DFT results

At the LAK + Boltzmann transport with a constant relaxation time level, LiMg2Ga (space group Fm-3m, cubic) (crystal structure from r2SCAN) (remark: the same calculation in r2SCAN missed its lab check on Hall coefficients for a constant mean free path) shows a low-field ordinary Hall constant at 295 K (positive if hole-like) of 5.79 ×10⁻¹⁰ m³/C.

According to r²SCAN + Boltzmann transport with a constant mean free path, HfOs (space group Pm-3m, cubic) (crystal structure from r2SCAN) (remark: this method missed its lab check) has a low-field ordinary Hall constant at 295 K (positive if hole-like) of 5.66 ×10⁻¹⁰ m³/C.

At the HSE06 + Boltzmann transport with a constant relaxation time level, LuCuAs2 (space group P4/nmm, tetragonal) (crystal structure from r2SCAN) (remark: the same calculation in r2SCAN missed its lab check on Hall coefficients for a constant mean free path; the mean Hall coefficient's sign depends on the scattering that is assumed; so anisotropic that a polycrystal's value can lie far from the mean; numerically unsure, as it hardly conducts in one direction) shows a low-field Hall coefficient R_0 for H ∥ a at T = 295 K of -11.6 ×10⁻¹⁰ m³/C, an ordinary part of the weak-field Hall coefficient at 295 K for H//c (R_H < 0 if electron-like) of 0.410 ×10⁻¹⁰ m³/C and a directional mean of the ordinary Hall coefficient for ω_cτ ≪ 1 at 295 K (R_H < 0 for electrons) of -7.58 ×10⁻¹⁰ m³/C.

At the r²SCAN + Boltzmann transport with a constant relaxation time level, L21 LuCu2In (crystal structure from r2SCAN) (remark: this method missed its lab check on Hall coefficients for a constant mean free path; the mean Hall coefficient's sign depends on the scattering that is assumed) shows a low-field ordinary Hall constant at 295 K (positive if hole-like) of -0.152 ×10⁻¹⁰ m³/C.

At the r²SCAN with spin–orbit coupling + Boltzmann transport with a constant relaxation time level, CsCl-type CaTl (space group Pm-3m) (r2SCAN structure) (remark: the same calculation in r2SCAN missed its lab check on Hall coefficients for a constant mean free path) shows a low-field ordinary Hall constant at 295 K (positive if hole-like) of -0.145 ×10⁻¹⁰ m³/C.

According to HSE06 + Boltzmann transport with a constant mean free path, ScZn12 (space group I4/mmm, tetragonal) (crystal structure from r2SCAN) (remark: the same calculation in r2SCAN missed its lab check; the mean Hall coefficient's sign depends on the scattering that is assumed) has a low-field Hall coefficient R_0 for H ∥ a at T = 295 K of -0.921 ×10⁻¹⁰ m³/C, an ordinary part of the weak-field Hall coefficient at 295 K for H//c (R_H < 0 if electron-like) of 4.26 ×10⁻¹⁰ m³/C and a directional mean of the ordinary Hall coefficient for ω_cτ ≪ 1 at 295 K (R_H < 0 for electrons) of 0.805 ×10⁻¹⁰ m³/C.

According to HSE06 + Boltzmann transport with a constant relaxation time, Li2AuBi (space group F-43m, cubic) (crystal structure from r2SCAN) (remark: the same calculation in r2SCAN missed its lab check on Hall coefficients for a constant mean free path; the lattice has imaginary phonons at 295 K in one or more functionals) has a low-field ordinary Hall constant at 295 K (positive if hole-like) of -11.4 ×10⁻¹⁰ m³/C.

At the r²SCAN with spin–orbit coupling + Boltzmann transport with a constant mean free path level, Ta5Ga3 (space group I4/mcm, tetragonal) (crystal structure from r2SCAN) (remark: the same calculation in r2SCAN missed its lab check; so anisotropic that a polycrystal's value can lie far from the mean) shows a low-field Hall coefficient R_0 for H ∥ a at T = 295 K of 5.73 ×10⁻¹⁰ m³/C, an ordinary part of the weak-field Hall coefficient at 295 K for H//c (R_H < 0 if electron-like) of 2.53 ×10⁻¹⁰ m³/C and a directional mean of the ordinary Hall coefficient for ω_cτ ≪ 1 at 295 K (R_H < 0 for electrons) of 4.67 ×10⁻¹⁰ m³/C.